DFT results

At the MACE-MPA-0 (machine-learned potential) level, ErScP2O8 [I-4m2] shows a formation enthalpy of -3.14 eV atom⁻¹. At the r2SCAN+SOC level, SrMgSe2 [R-3m] shows a formation enthalpy of -1.86 eV atom⁻¹. According to RPA@r2SCAN, montroydite (mercuric oxide) has a formation enthalpy of -0.41 eV atom⁻¹. In experiments on it, the formation enthalpy is -90.83 kJ/mol (yellow, orthorhombic, 298 K). At the LAK level, Pb3S2Se [P21/m, monoclinic] (remark: doubtful: it includes the strain energy of another functional's geometry) shows a formation enthalpy of -0.75 eV atom⁻¹. At the BEEF-vdW level, CoPdNi3 [R3m, rhombohedral] (remark: doubtful: it includes the strain energy of another functional's geometry) shows a formation enthalpy of 0.08 eV atom⁻¹. According to GGA-PBEsol, Sr4Cu2Al3 [C2/m] has a formation enthalpy of -0.14 eV atom⁻¹. At the r²SCAN level, inverse Heusler Fe2CoGe shows a formation enthalpy of -0.10 eV atom⁻¹. At the GGA-PBEsol level, Rb2NiCl5 [I4mm, tetragonal] shows a formation enthalpy of -1.33 eV atom⁻¹.